Relaxed structures from a DFT study of a C vacancy near the interface of SiO2 on 4H-SiC(1-100)

They can include metastable forms and reference structures, such as a clean host or a free molecule. Learned potentials proposed many of the starting structures, and made any amorphous part.

A periodic cell (C79H4O69Si112, charge -1, net moment 1 μB), relaxed in r2SCAN:
264
Lattice="12.3112 0 0 0 10.0772 0 -0.1149 0.7693 25.09" pbc="T T T"
Si 4.543 5.301 0.177
C 4.673 7.199 0.192
H 3.066 10.046 0.177
Si 1.481 5.326 0.318
C 1.496 7.213 0.252
Si 10.726 5.217 0.381
C 10.683 7.103 0.375
C 6.091 4.606 0.999
Si 6.118 2.733 1.104
Si 3.044 2.806 1.131
C 9.105 4.649 1.089
Si 6.395 7.697 1.133
Si 3.1 7.781 1.138
Si 12.3 2.697 1.155
Si 9.161 2.782 1.192
C 12.296 4.585 1.173
C 3.035 4.7 1.185
Si 12.257 7.804 1.183
Si 9.069 7.859 1.203
C 6.21 9.643 1.179
C 3.067 9.651 1.203
C 9.223 9.748 1.201
C 12.252 9.683 1.2
Si 1.521 0.224 2.039
Si 4.631 0.208 2.014
C 1.535 2.12 2.031
C 4.573 2.117 1.995
Si 7.682 0.24 2.093
Si 10.739 0.248 2.096
C 7.641 2.136 2.064
C 10.741 2.153 2.058
Si 6.124 5.238 2.845
Si 12.285 5.24 2.947
Si 3.057 5.276 2.944
Si 9.169 5.271 2.891
C 6.154 7.126 2.933
C 12.292 7.14 2.945
C 3.068 7.163 2.93
C 9.221 7.155 2.968
Si 1.521 2.737 3.812
Si 4.585 2.731 3.784
Si 7.661 2.744 3.819
Si 10.746 2.75 3.823
C 1.516 4.627 3.841
C 4.596 4.617 3.797
C 7.652 4.625 3.798
C 10.725 4.634 3.81
Si 1.524 7.776 3.818
Si 4.619 7.772 3.796
Si 7.677 7.763 3.829
Si 10.752 7.771 3.829
C 1.514 9.665 3.824
C 4.61 9.663 3.812
C 7.684 9.659 3.856
C 10.751 9.665 3.856
Si -0.02 0.217 4.719
Si 3.062 0.209 4.694
Si 6.138 0.213 4.707
Si 9.216 0.216 4.733
C 3.054 2.105 4.698
C 6.124 2.107 4.691
C 9.21 2.113 4.716
C 12.287 2.115 4.708
Si 4.598 5.249 5.573
Si 1.512 5.253 5.612
Si 7.665 5.255 5.577
Si 10.739 5.259 5.587
C 1.519 7.147 5.611
C 4.6 7.145 5.59
C 7.681 7.146 5.613
C 10.757 7.15 5.615
Si -0.029 2.733 6.479
Si 3.051 2.728 6.465
Si 6.132 2.728 6.454
Si 9.216 2.733 6.486
C 3.059 4.618 6.494
C 6.128 4.615 6.466
C 9.21 4.622 6.483
C 12.272 4.623 6.497
Si -0.023 7.768 6.502
Si 3.065 7.763 6.485
Si 6.141 7.766 6.477
Si 9.219 7.77 6.495
C -0.021 9.657 6.501
C 3.055 9.653 6.484
C 6.139 9.655 6.487
C 9.223 9.659 6.51
C 4.595 2.099 7.33
C 1.503 2.102 7.36
C 7.671 2.103 7.357
C 10.757 2.112 7.399
Si 1.515 10.284 7.374
Si 4.597 10.28 7.354
Si 7.679 10.285 7.371
Si 10.76 10.29 7.396
Si 6.129 5.243 8.231
Si 3.06 5.241 8.279
Si 9.214 5.249 8.26
Si 12.268 5.246 8.279
C -0.029 7.139 8.295
C 3.065 7.136 8.279
C 6.15 7.136 8.253
C 9.221 7.142 8.277
Si 1.494 2.715 9.128
Si 4.599 2.721 9.08
Si 7.67 2.725 9.122
C 7.662 4.612 9.102
Si 4.627 7.748 9.145
C 4.603 9.633 9.128
Si 10.757 2.731 9.185
C 1.495 4.605 9.154
C 4.614 4.61 9.171
C 10.733 4.622 9.215
Si 1.519 7.759 9.16
Si 7.682 7.765 9.153
Si 10.74 7.766 9.187
C 1.509 9.647 9.162
C 7.687 9.651 9.15
C 10.765 9.655 9.182
C 3.059 2.063 9.921
C 6.115 2.085 9.965
C 9.202 2.095 10.027
Si 3.067 10.242 10.012
Si 6.136 10.278 9.998
Si 9.223 10.289 10.049
C -0.009 2.111 10.114
Si -0.015 10.284 10.089
Si 7.654 5.247 10.847
Si 1.49 5.247 10.921
C 1.524 7.138 10.945
C 4.669 7.125 10.936
C 7.687 7.146 10.941
Si 4.654 5.231 10.982
Si 10.725 5.269 11.02
C 10.72 7.162 10.999
Si 3.042 2.71 11.618
Si 6.073 2.685 11.717
Si 9.215 2.695 11.798
C 3.041 4.598 11.753
C 9.127 4.572 11.781
Si 3.117 7.708 11.782
Si -0.026 7.769 11.823
Si 6.18 7.811 11.832
C 3.081 9.579 11.802
C 6.144 9.685 11.769
C 9.227 9.704 11.843
Si -0.01 2.762 11.928
C 6.213 4.559 11.863
C -0.039 4.656 11.931
Si 9.183 7.826 11.875
C -0.012 9.633 11.894
C 4.52 2.1 12.603
C 7.609 2.122 12.637
C 1.615 2.057 12.655
C 10.74 2.094 12.723
Si 1.576 10.228 12.698
Si 4.599 10.285 12.659
Si 7.655 10.333 12.681
Si 10.767 10.297 12.797
O 8.704 4.95 13.157
O 3.291 6.936 13.24
O 12.228 7.1 13.326
Si 7.159 4.453 13.524
Si 2.997 5.344 13.458
O 6.389 7.495 13.462
O 8.984 7.565 13.508
Si 0.084 5.5 13.62
H 10.672 2.488 13.747
O 7.315 2.841 13.892
O 2.12 2.533 13.957
Si 3.764 2.78 14.136
H 4.635 9.827 14.065
O 1.569 5.26 14.202
O 1.739 9.721 14.234
O 7.617 9.716 14.197
O 4.004 4.408 14.341
Si 7.664 8.084 14.335
O 10.826 9.821 14.368
O 11.397 5.036 14.804
O 6.647 5.119 14.869
O 4.178 2.073 15.504
Si 1.772 8.987 15.671
O 2.806 7.729 15.752
O 7.662 7.779 15.923
Si 11.196 9.382 15.889
O 0.248 8.495 15.951
Si 11.337 4.643 16.374
Si 6.111 5.144 16.388
O 11.008 3.061 16.503
O 5.086 6.399 16.462
O 9.971 8.628 16.594
O 11.524 0.581 16.804
Si 3.999 7.514 16.844
O 2.285 10.074 16.774
Si 4.19 2.823 16.94
O 5.481 3.768 16.961
O 2.954 3.846 17.143
O 0.449 4.899 17.144
O 10.122 5.433 17.065
O 4.636 9.013 17.108
Si 8.522 8.301 17.235
O 7.421 5.239 17.278
Si 11.7 1.988 17.503
O 0.938 2.392 17.723
Si 3.593 10.125 17.746
Si 1.52 3.899 17.868
O 7.79 9.586 17.946
O 4.175 1.551 17.951
Si 8.81 5.489 18.013
O 3.276 7.08 18.23
O 8.692 7.099 18.344
O 11.056 2.04 18.973
O 8.924 4.291 19.116
O 3.2 9.559 19.215
O 1.753 4.296 19.411
Si 8 10.137 19.491
Si 3.334 7.975 19.586
O 7.872 1.72 19.719
O 9.562 9.723 19.67
O 4.791 7.721 20.219
Si 8.533 3.172 20.269
O 11.675 8.105 20.376
O 6.978 9.265 20.446
O 2.06 7.55 20.451
Si 11.248 2.079 20.586
Si 10.612 9.275 20.814
Si 1.162 4.293 20.92
O 9.857 2.725 21.095
O 0.162 3.022 21.06
O 0.362 5.701 21.114
Si 0.603 7.309 21.1
Si 6.121 8.009 21.098
O 11.452 10.64 21.136
O 6.963 6.626 21.218
O 7.675 4.07 21.329
O 2.408 4.115 21.968
O 9.601 8.737 21.951
Si 7.78 5.511 22.109
O 9.304 6.156 22.206
O 0.657 7.919 22.579
O 5.574 8.306 22.583
Si 9.465 7.567 23.058
O 2.988 8.946 23.136
Si 2.735 4.523 23.507
O 7.237 5.291 23.63
O 4.073 5.447 23.747
Si 1.446 8.809 23.66
Si 4.532 8.904 23.661
O 0.803 10.327 23.692
O 5.012 10.477 23.739
O 7.691 0.826 23.879
O 10.517 0.891 23.895
O 1.445 5.436 23.912
O 10.681 8.107 24.03
H 10.685 5.571 24.057
O 8.231 7.489 24.109
Si 6.21 1.088 24.581
Si 12.009 1.065 24.569
Si 9.096 1.241 24.616
O 2.863 3.275 24.576
O 5.999 2.7 24.744
O -0.079 2.69 24.764
O 9.073 2.869 24.791
Si 7.495 6.151 25.058

A periodic cell (C79H4O69Si112, charge -1, net moment 1 μB), relaxed in r2SCAN:
264
Lattice="12.3112 0 0 0 10.0772 0 -0.1149 0.7693 25.09" pbc="T T T"
Si 7.599 5.191 0.24
Si 4.541 5.283 0.206
C 4.695 7.183 0.204
H 3.031 10.015 0.187
Si 1.464 5.289 0.322
C 1.487 7.175 0.259
Si 10.714 5.131 0.372
C 10.712 7.011 0.387
Si 8.931 7.747 0.841
Si 3.014 2.782 1.134
C 6.05 4.553 1.089
C 9.148 9.664 1.141
Si 12.274 2.636 1.161
Si 6.078 2.684 1.166
Si 9.162 2.69 1.226
C 9.134 4.524 1.157
C 12.285 4.523 1.177
C 3.021 4.676 1.195
Si 12.239 7.741 1.207
Si 3.08 7.751 1.15
Si 6.311 7.766 1.175
C 3.031 9.619 1.212
C 12.211 9.619 1.197
C 6.143 9.675 1.195
Si 1.477 0.179 2.042
Si 4.576 0.198 2.038
C 1.511 2.075 2.034
C 4.524 2.096 2.026
Si 7.655 0.192 2.089
Si 10.675 0.154 2.072
C 7.618 2.086 2.083
C 10.721 2.061 2.07
Si 6.09 5.217 2.904
Si 9.153 5.234 2.911
C 3.039 7.132 2.941
C 6.109 7.106 2.944
C 9.157 7.106 2.86
Si 3.028 5.246 2.959
Si 12.261 5.194 2.951
C 12.271 7.093 2.962
Si 1.492 2.698 3.818
Si 4.548 2.705 3.81
Si 7.636 2.707 3.834
Si 10.718 2.697 3.826
C 1.491 4.588 3.85
C 4.561 4.592 3.827
C 7.626 4.589 3.818
C 10.705 4.585 3.818
Si 1.49 7.74 3.83
Si 4.582 7.747 3.814
Si 7.667 7.721 3.8
Si 10.684 7.718 3.778
C 1.479 9.628 3.829
C 4.572 9.636 3.825
C 10.706 9.61 3.843
C 7.652 9.618 3.852
Si 3.025 0.179 4.705
Si 6.11 0.18 4.709
Si 9.183 0.174 4.729
Si 12.249 0.174 4.711
C 3.019 2.075 4.713
C 6.094 2.076 4.701
C 9.182 2.074 4.725
C 12.258 2.074 4.712
Si 1.485 5.222 5.619
Si 4.567 5.225 5.595
Si 7.642 5.227 5.589
Si 10.714 5.223 5.588
C 1.493 7.116 5.62
C 4.571 7.121 5.604
C 7.656 7.117 5.602
C 10.716 7.113 5.591
Si 3.02 2.702 6.477
Si 6.105 2.702 6.462
Si 9.19 2.703 6.492
Si 12.253 2.703 6.481
C 3.03 4.592 6.509
C 6.101 4.59 6.477
C 9.187 4.591 6.491
C 12.246 4.593 6.503
Si 3.035 7.739 6.496
Si 6.12 7.741 6.477
Si 9.19 7.739 6.489
Si 12.25 7.738 6.489
C 3.024 9.628 6.491
C 6.113 9.629 6.49
C 9.194 9.629 6.51
C 12.256 9.626 6.497
C 4.568 2.076 7.337
C 1.472 2.077 7.367
C 7.645 2.078 7.362
C 10.731 2.085 7.405
Si 1.481 10.259 7.375
Si 4.57 10.257 7.357
Si 7.654 10.26 7.374
Si 10.73 10.263 7.396
Si 6.106 5.224 8.239
Si 3.034 5.222 8.289
Si 9.192 5.227 8.264
Si 12.242 5.224 8.281
C 3.042 7.116 8.288
C 6.129 7.116 8.258
C 9.196 7.12 8.278
C 12.252 7.118 8.29
Si 1.467 2.697 9.132
Si 4.576 2.704 9.085
Si 7.647 2.706 9.125
C 7.64 4.595 9.107
C 4.579 9.616 9.132
Si 10.734 2.713 9.189
C 1.469 4.588 9.16
C 4.591 4.593 9.179
C 10.711 4.604 9.219
Si 1.492 7.742 9.156
Si 4.606 7.731 9.151
Si 7.661 7.747 9.159
Si 10.714 7.747 9.188
C 1.481 9.629 9.163
C 7.664 9.632 9.155
C 10.74 9.637 9.185
C 3.033 2.048 9.922
C 6.093 2.07 9.968
C 9.18 2.078 10.03
Si 3.042 10.227 10.011
Si 6.113 10.263 10.001
C -0.032 2.099 10.121
Si -0.041 10.272 10.09
Si 9.201 10.272 10.053
Si 7.636 5.236 10.85
Si 1.467 5.237 10.923
C 1.502 7.128 10.941
C 4.651 7.115 10.945
Si 4.634 5.221 10.987
Si 10.706 5.259 11.021
C 7.668 7.134 10.953
C 10.699 7.152 11.006
Si 3.02 2.701 11.616
Si 6.055 2.679 11.716
Si 9.197 2.686 11.797
C 3.018 4.59 11.753
C 9.112 4.562 11.778
Si 3.094 7.699 11.782
Si -0.043 7.767 11.818
Si 6.162 7.803 11.847
C 3.059 9.57 11.801
C 6.125 9.676 11.774
Si -0.029 2.757 11.937
C 6.196 4.552 11.869
C 12.252 4.653 11.94
Si 9.163 7.817 11.889
C -0.033 9.63 11.894
C 9.208 9.695 11.851
C 4.503 2.092 12.593
C 7.591 2.119 12.637
C 1.6 2.052 12.662
C 10.72 2.091 12.728
Si 1.556 10.224 12.697
Si 4.577 10.278 12.657
Si 7.636 10.331 12.681
Si 10.75 10.295 12.802
O 8.695 4.945 13.152
O 3.261 6.931 13.243
O 12.236 7.114 13.325
Si 7.153 4.449 13.526
Si 2.977 5.337 13.457
O 6.374 7.506 13.483
O 8.964 7.569 13.528
Si 0.072 5.515 13.621
H 10.647 2.483 13.752
O 7.301 2.837 13.894
O 2.118 2.521 13.964
Si 3.763 2.78 14.124
H 4.609 9.827 14.064
O 1.552 5.245 14.206
O 1.719 9.72 14.23
O 7.6 9.732 14.202
O 4.003 4.409 14.325
Si 7.649 8.103 14.357
O 10.822 9.837 14.381
O 11.371 5.119 14.814
O 6.676 5.132 14.876
O 4.224 2.091 15.486
Si 1.766 9.012 15.678
O 2.798 7.753 15.766
Si 11.194 9.428 15.908
O 7.654 7.846 15.958
O 0.242 8.534 15.982
O 11.037 3.116 16.441
Si 11.339 4.707 16.377
Si 6.132 5.188 16.39
O 5.107 6.445 16.425
O 9.966 8.691 16.623
O 11.527 0.637 16.813
Si 4.026 7.561 16.823
O 2.29 10.12 16.755
Si 4.209 2.869 16.907
O 5.497 3.815 16.963
O 2.962 3.889 17.049
O 0.456 4.955 17.143
O 10.131 5.472 17.108
O 4.649 9.072 17.06
O 7.432 5.295 17.297
Si 8.517 8.378 17.269
Si 11.716 2.064 17.467
O 0.959 2.449 17.702
Si 3.609 10.181 17.711
Si 1.555 3.954 17.824
O 4.178 1.61 17.932
Si 8.812 5.558 18.045
O 7.813 9.669 18.008
O 3.356 7.127 18.235
O 8.691 7.168 18.369
O 11.053 2.213 18.924
O 8.919 4.395 19.184
O 3.236 9.619 19.184
O 1.878 4.358 19.352
Si 8.097 10.24 19.544
Si 3.437 8.05 19.57
O 9.675 9.831 19.625
O 7.956 1.823 19.825
O 4.923 7.86 20.155
O 11.848 8.223 20.239
Si 8.617 3.29 20.37
Si 11.344 2.211 20.522
O 2.212 7.603 20.488
O 7.118 9.359 20.539
Si 10.815 9.412 20.697
Si 1.272 4.386 20.855
O 11.66 0.693 20.987
O 0.258 3.138 20.989
O 0.452 5.784 21.007
Si 0.709 7.386 21.03
O 9.975 2.821 21.125
Si 6.197 8.113 21.117
O 7.003 6.71 21.248
O 7.865 4.231 21.491
O 2.485 4.188 21.938
O 9.913 8.975 21.936
Si 7.864 5.712 22.213
O 9.286 6.504 22.399
O 0.683 7.944 22.522
O 5.574 8.361 22.58
Si 9.602 7.95 23.118
O 2.978 8.926 23.175
Si 2.754 4.527 23.505
O 7.308 5.541 23.734
Si 1.424 8.786 23.67
Si 4.524 8.913 23.673
O 0.781 10.302 23.698
O 7.614 0.932 23.842
O 4.099 5.437 23.775
O 4.953 10.498 23.765
O 10.477 0.861 23.885
O 1.453 5.425 23.904
H 10.64 5.428 24.069
O 10.933 8.011 24.057
O 8.456 8.41 24.158
Si 11.967 1.015 24.57
Si 6.157 1.122 24.585
Si 9.043 1.221 24.591
O 2.854 3.27 24.569
O -0.104 2.636 24.771
O 5.934 2.733 24.77
O 9.065 2.848 24.798

A periodic cell (C79H4O69Si112), relaxed in r2SCAN:
264
Lattice="12.3112 0 0 0 10.0772 0 -0.1149 0.7693 25.09" pbc="T T T"
Si 4.503 5.24 0.192
C 4.63 7.142 0.184
C 1.529 7.165 0.245
H 3.055 9.994 0.178
Si 1.474 5.274 0.317
Si 7.505 5.323 0.259
Si 10.749 5.139 0.357
C 10.87 7.019 0.37
Si 9.253 7.796 0.912
Si 6.096 2.662 1.141
Si 3.026 2.751 1.123
C 6.031 4.542 1.082
C 9.102 4.608 1.101
Si 6.2 7.61 1.143
Si 3.08 7.734 1.148
C 9.203 9.669 1.137
Si 12.297 2.64 1.153
Si 9.152 2.732 1.187
C 12.295 4.52 1.18
C 3.017 4.644 1.196
Si 0.029 7.755 1.212
C 3.06 9.601 1.204
C 6.217 9.562 1.157
C 12.253 9.633 1.194
Si 1.514 0.18 2.046
Si 4.617 0.15 2.021
C 1.527 2.069 2.033
C 4.556 2.059 2.004
C 10.721 2.097 2.042
Si 7.686 0.166 2.078
Si 10.723 0.189 2.075
C 7.636 2.074 2.058
C 9.171 7.13 2.802
Si 6.081 5.187 2.914
Si 9.158 5.238 2.89
Si 12.276 5.194 2.95
C 3.048 7.117 2.936
C 6.104 7.078 2.941
Si 3.033 5.229 2.958
C 12.294 7.095 2.956
Si 1.506 2.694 3.816
Si 4.563 2.681 3.8
Si 7.651 2.696 3.822
Si 10.726 2.706 3.817
C 1.498 4.582 3.848
C 4.562 4.569 3.824
C 7.639 4.584 3.799
C 10.706 4.597 3.801
Si 1.51 7.735 3.84
Si 4.583 7.732 3.822
Si 7.663 7.726 3.785
Si 10.718 7.735 3.773
C 1.499 9.623 3.825
C 4.594 9.62 3.813
C 7.671 9.615 3.838
C 10.729 9.623 3.831
Si 3.043 0.171 4.702
Si 6.126 0.173 4.705
Si 9.2 0.176 4.726
Si 12.271 0.178 4.712
C 3.034 2.064 4.703
C 6.111 2.067 4.688
C 9.195 2.073 4.711
C 12.266 2.077 4.699
Si 1.493 5.217 5.62
Si 4.572 5.212 5.597
Si 7.651 5.218 5.582
Si 10.719 5.224 5.582
C 1.503 7.111 5.618
C 4.579 7.108 5.601
C 7.67 7.111 5.574
C 10.721 7.116 5.57
Si 3.031 2.695 6.474
Si 6.117 2.695 6.457
Si 9.2 2.7 6.487
Si 12.261 2.702 6.477
C 3.037 4.585 6.504
C 6.112 4.584 6.466
C 9.194 4.589 6.48
C 12.251 4.593 6.492
Si 3.045 7.732 6.5
Si 6.13 7.735 6.47
Si 9.198 7.739 6.481
Si 12.26 7.737 6.485
C 3.038 9.622 6.484
C 6.127 9.623 6.479
C 9.206 9.627 6.498
C 12.268 9.625 6.489
C 4.58 2.07 7.328
C 1.481 2.074 7.356
C 7.656 2.074 7.353
C 10.74 2.083 7.395
Si 1.494 10.256 7.372
Si 4.582 10.251 7.354
Si 7.665 10.257 7.37
Si 10.741 10.261 7.393
Si 6.114 5.219 8.235
C 6.139 7.111 8.245
Si 3.041 5.217 8.289
Si 9.199 5.224 8.261
Si 12.248 5.222 8.278
C 3.049 7.111 8.283
C 9.202 7.118 8.264
C 12.256 7.116 8.278
Si 1.474 2.695 9.128
Si 4.584 2.7 9.081
Si 7.655 2.703 9.121
C 7.647 4.591 9.098
Si 4.614 7.727 9.146
C 4.588 9.612 9.124
C 7.673 9.629 9.146
Si 10.742 2.711 9.186
C 1.474 4.585 9.153
C 4.599 4.59 9.171
C 10.717 4.602 9.211
Si 1.498 7.74 9.153
Si 7.668 7.744 9.154
Si 10.719 7.746 9.184
C 1.489 9.627 9.155
C 10.747 9.635 9.175
C 3.041 2.045 9.913
C 6.101 2.067 9.96
C 9.187 2.076 10.022
Si 3.05 10.224 10.008
Si 6.12 10.26 9.996
Si 9.208 10.27 10.049
C -0.026 2.097 10.113
Si -0.034 10.27 10.087
Si 7.64 5.234 10.846
Si 1.47 5.235 10.922
C 1.505 7.126 10.933
C 4.657 7.112 10.937
C 7.673 7.132 10.943
Si 4.639 5.219 10.986
Si 10.711 5.257 11.019
C 10.702 7.15 10.998
Si 3.026 2.699 11.612
Si 6.06 2.677 11.713
C 3.022 4.588 11.747
Si 9.202 2.685 11.793
C 9.116 4.56 11.771
Si 3.098 7.697 11.777
Si -0.04 7.765 11.814
Si 6.167 7.801 11.842
C 3.064 9.568 11.794
C 6.13 9.675 11.766
C 9.213 9.693 11.842
Si -0.024 2.755 11.934
C 6.201 4.55 11.861
C 12.254 4.651 11.938
Si 9.166 7.816 11.886
C -0.029 9.628 11.886
C 4.508 2.09 12.587
C 7.597 2.118 12.63
C 1.605 2.05 12.654
C 10.725 2.088 12.721
Si 1.56 10.222 12.691
Si 4.582 10.277 12.653
Si 7.64 10.331 12.674
Si 10.753 10.293 12.797
O 8.699 4.946 13.144
O 3.263 6.929 13.236
O 12.235 7.112 13.319
Si 7.157 4.449 13.523
Si 2.977 5.336 13.455
O 6.377 7.505 13.476
O 8.964 7.569 13.523
Si 0.068 5.514 13.626
H 10.651 2.481 13.745
O 7.306 2.836 13.886
O 2.122 2.521 13.955
Si 3.767 2.779 14.121
H 4.614 9.823 14.059
O 1.55 5.243 14.203
O 1.715 9.718 14.223
O 7.602 9.735 14.194
O 4.004 4.409 14.319
Si 7.648 8.107 14.353
O 10.816 9.832 14.373
O 11.364 5.124 14.821
O 6.681 5.13 14.873
O 4.222 2.093 15.486
Si 1.757 9.018 15.675
O 2.789 7.759 15.764
Si 11.185 9.436 15.905
O 7.647 7.86 15.956
O 0.232 8.542 15.982
Si 11.32 4.721 16.387
Si 6.123 5.193 16.384
O 5.102 6.454 16.408
O 11.006 3.133 16.465
O 9.953 8.713 16.631
O 2.284 10.129 16.747
O 11.518 0.653 16.797
Si 4.022 7.566 16.814
Si 4.199 2.873 16.906
O 5.481 3.827 16.962
O 2.941 3.881 17.048
O 0.443 4.965 17.144
O 10.117 5.487 17.13
O 4.643 9.077 17.056
O 7.418 5.306 17.3
Si 8.5 8.404 17.267
Si 11.687 2.069 17.477
O 0.925 2.459 17.728
Si 3.603 10.188 17.703
Si 1.536 3.959 17.824
O 4.174 1.614 17.931
O 7.794 9.702 18.003
Si 8.79 5.585 18.055
O 3.361 7.124 18.229
O 8.664 7.196 18.372
O 11.009 2.177 18.935
O 8.875 4.443 19.224
O 3.224 9.625 19.175
O 1.855 4.37 19.353
Si 8.036 10.276 19.542
Si 3.386 8.053 19.557
O 9.598 9.837 19.683
O 7.909 1.86 19.844
O 4.839 7.849 20.224
O 11.724 8.203 20.339
Si 8.578 3.325 20.394
O 2.111 7.622 20.415
Si 11.296 2.206 20.531
O 7.027 9.4 20.517
Si 1.236 4.373 20.846
Si 10.718 9.422 20.767
O 11.581 0.693 21.044
O 0.227 3.121 20.98
O 0.41 5.766 21.023
Si 0.649 7.371 21.033
O 9.939 2.846 21.137
Si 6.16 8.127 21.103
O 7.019 6.749 21.204
O 7.843 4.264 21.552
O 2.451 4.162 21.93
O 9.786 9.024 22.02
Si 7.827 5.764 22.22
O 9.266 6.52 22.455
O 0.708 7.909 22.533
O 5.617 8.328 22.614
O 2.994 8.92 23.133
Si 9.606 7.946 23.177
Si 2.733 4.492 23.489
O 7.226 5.733 23.749
Si 1.45 8.776 23.65
Si 4.525 8.891 23.654
O 0.813 10.295 23.691
O 7.666 0.876 23.829
O 4.083 5.398 23.763
O 4.974 10.469 23.757
O 10.516 0.867 23.892
O 1.445 5.4 23.908
O 10.989 8.042 24.038
H 10.684 5.454 24.05
O 8.525 8.3 24.368
Si 12.014 1.023 24.562
Si 6.2 1.065 24.562
Si 9.081 1.234 24.572
O 2.852 3.24 24.561
O -0.077 2.645 24.762
O 5.977 2.675 24.763
O 9.066 2.859 24.772
